First-principles data

| formula | space group | system | method | remark | result |
|---|---|---|---|---|---|
| the gas-phase ion-pair formation e⁻ + ScCl2(NCO) → ScCl2⁺ + NCO⁻ + e⁻ | - | - | PBE0-D3(BJ)//ωB97X-D3(BJ) | not checked against measurements | thermochemical threshold Eth(0 K) 8.86 eV |
| a single Mo adatom at a B step (with a triangular microfacet) of Au(111) | - | - | transition-state theory on PBEsol with r2SCAN+rVV10's prefactor | the same calculation in r2SCAN+rVV10 missed its lab check on barriers; the adatom is metastable, as it's lower once it enters or rearranges the surface; only a scale, as the barrier is under 3 kT | on-terrace surface-diffusion hopping rate per path at 250 °C 1.1e+11 s⁻¹; on-terrace surface-diffusion hopping rate per path at 400 °C 1.9e+11 s⁻¹ |
| slab model of the orthorhombic Pca21 HfO₂ (001) surface (free-standing, 6 cation layers) | - | polar axis [001], 2 HCl added to each side of the 26 Å² surface cell, positive and negative refer to the as-cut polarization | r2SCAN on r2SCAN+rVV10 geometries | not checked against measurements; the film left that phase as it relaxed, and what it became depends on the search; rough, as the bare film leaves this phase | ΔE per adsorbed HCl with respect to the clean film (negative when adsorption is favored) -1.342 eV |
| wurtzite GaN | P63mc | interstitial O, neutral, 1e20 defects/cm³, averaged over directions | PBEsol (partly with r2SCAN force constants) + T-matrix and Boltzmann transport | the same calculation in r2SCAN missed its lab check; rough, as an atom is too loosely held to be harmonic | phonon thermal conductivity at 300 K including only the defect's force-constant perturbation and not its mass 100 W/m·K |
| gas-phase reaction Al(dmap)I2 → AlI2 + dmap | - | dmap: 1-dimethylamino-2-propoxide | CCSD(T)//PBE0-D3(BJ) | not checked against measurements | enthalpy of reaction at 298 K 600.3 kJ/mol |
| ZrF₄ + HCl → ZrClF₃ + HF (gas-phase protonolysis) | - | - | PW6B95-D3(BJ)//ωB97X-D3(BJ) | the same calculation in ωB97M-V missed its lab check on transition metals' reaction enthalpies | ΔH_rxn at 298 K 22.0 kJ/mol |
| m-ZrO₂ (space group P21/c) with substitutional Ga at 6.25% of cation sites and F at 3.12% of anion sites | - | fully relaxed, single Zr₃₀Ga₂O₆₂F₂ SQS | HSE06 on r2SCAN+rVV10 geometries | not checked against measurements | E − E_Pca2_1 -55.2 meV per formula unit |
| amorphous InGaZnO4 with 6.9 OH per nm² | - | surface O atom (bonded to Zn and Ga, and to Si of the adsorbate; 0.5 Å below the adsorbate-free surface's top heavy atom) beside reacted Si2Cl6 (split into Cl5Si2 (on O) and Cl (on Ga)), coverage 0.86 per nm² | r2SCAN+rVV10 | one small patch, and a learned potential made the glass; the surface is metastable, as it has a lower form; other products may be lower | interatomic distance between bonded O and Zn atoms 1.96 Å; interatomic distance between bonded O and Ga atoms 2.03 Å; length of the O-Si bond to the adsorbed species 1.61 Å |
| exit-channel complex of the gas-phase Rh(CH₂CHCH₂)₃ + SiHCl₃ → Rh(CH₂CHCH₂)₂(SiCl₃) + CH₃CHCH₂ silylation | - | 2S+1 = 1 | r2SCAN-D4//ωB97X-D3(BJ) | not checked against measurements | H(298 K) − ΣH(free reactants, 298 K) -115.6 kJ/mol |
| gas-phase reaction ZnH(SiMe3) → Zn + SiHMe3 | - | - | ωB97M(2)//PBE0-D3(BJ) | not checked against measurements | enthalpy of reaction at 298 K -20.0 kJ/mol |
| bare TiN(100) slab | - | reaction [C2F3O2]* + MoCl5 → Cl* + [C2F3O2]MoCl4* at a full inhibitor layer of CF3COOH (bound by CF3COOH → C2O2F3* + ½ H2; 5.6 per nm²), A = 1.78 nm², P = 10 Pa | transition-state theory on rev-vdW-DF2//r2SCAN+rVV10 | not checked against measurements; from a constrained structure, not a true saddle; the final products' energy is unknown; with estimated vibrations | log10 of the site-normalised net rate (s⁻¹) at 250 °C, parallel reactions not considered -42.2; log10 of the site-normalised net rate (s⁻¹) at 400 °C, parallel reactions not considered -33.3; log10 of the site-normalised net rate (s⁻¹) at 550 °C, parallel reactions not considered -27.6 |
| polar orthorhombic (Pca21) Hf0.5Zr0.5O2 with Cd on 6.25% of the cation sites and compensating vacancies on 3.12% of the O sites | - | stress-free, one quasi-random Hf15Zr15Cd2O62 cell | r2SCAN+rVV10 | not checked against measurements | theoretical bandgap (counting any defect levels) 3.56 eV |